DFT results

formula, space group, case, method, remark, ΔE_sub [eV]
Si4CGe3, I-42m, "N-for-C substitution, 1 of 8 replaced", DFT (LDA), doubtful: it includes the strain energy of another functional's geometry, -1.05
YCu2Al3, P6/mmm, "Zn-for-Al substitution, 1 of 18 replaced", DFT (r2SCAN), -, -0.01
BiAt, C2/m, "Se-for-Bi substitution (3-fold site), 1 of 12 replaced", rVV10, doubtful, -0.15
Sn5SiGe6, P1, "Pb substituting for Sn (next to 3 Ge and 1 Sn), 1 in 10", DFT (PBEsol), -, 0.59
ordered Ba0.5Ca0.5Au, P4/mmm, "Zr-for-Ca substitution, 1 of 8 replaced", MS-PBEl, doubtful: it includes the strain energy of another functional's geometry, 0.60
NbS, P3m1, "Cr-for-Nb substitution, 1 of 18 replaced", DFT (PBEsol), -, 1.22
Y2Co3Ge, R-3m, "Sc-for-Y substitution, 1 of 8 replaced", DFT (PBEsol), -, -0.36
KLi3Ta4O12, Im-3, "N substituting for O, 1 in 24", DFT (r2SCAN), doubtful: it includes the strain energy of another functional's geometry, 5.34
Sr2Ir3AuGa4, C222, "Al-for-Ga substitution (site 1 of 3), 1 of 12 replaced", hybrid DFT (HSE06), doubtful: it includes the strain energy of another functional's geometry, -0.40
ZrS3, P2_1/m, "Zn-for-Zr substitution, 1 of 8 replaced", r2SCAN+rVV10, -, 6.10
Pb5SnS5Se, P3m1, "Cl-for-Se substitution, 1 of 4 replaced", r2SCAN+rVV10, doubtful, -0.44
NaBaScSi2O7, P2_1/m, "H-for-O substitution (site 1 of 5), 1 of 14 replaced", r2SCAN+D3(BJ)-ATM, -, 7.09
L12 TiCo3, -, "Nb-for-Ti substitution, 1 of 8 replaced", DFT (PBEsol), -, 0.32
K7NbAs4, Pmn2_1, "Rb-for-K substitution (3-fold site), 1 of 14 replaced", hybrid DFT (HSE06), -, 0.08
orthorhombic CaVO3, Pnma, "Sc substituting for Ca, 1 in 8", DFT (r2SCAN), -, -1.39
Hf4Zr3N8, C2/m, "Mo-for-Zr substitution (site 2 of 2), 1 of 6 replaced", DFT (r2SCAN), -, 3.57
TaRuB, Pmma, "Hf-for-Ta substitution (11-fold site), 1 of 12 replaced", r2SCAN+SOC, -, -0.83
Mg8YZn4, I4/mmm, "Cd-for-Mg substitution (14-fold site), 1 of 32 replaced", DFT (PBEsol), -, -0.15
V7Ni, Im-3m, "Co-for-Ni substitution, 1 of 4 replaced", DFT (PBEsol), -, -0.27
Al3N2P, Cm, "Ge-for-Al substitution (site 5 of 6), 1 of 36 replaced", DFT (LDA), doubtful: it includes the strain energy of another functional's geometry, 2.71
ScOCl, -, "Te-for-Cl substitution in a sheet, 1 of 8 replaced", hybrid DFT (HSE06), -, 3.22
CaRh3Ga2, P6/mmm, "Pb-for-Ga substitution, 1 of 12 replaced", hybrid DFT (HSE06), -, 1.46
Bi4Si3O12, I-43d, "Pt substituting for Bi, 1 in 8", hybrid DFT (HSE06), -, 4.27
Cr3Si-type Ti3Pt, -, "Pd-for-Pt substitution, 1 of 8 replaced", MS1, doubtful: it includes the strain energy of another functional's geometry, 1.29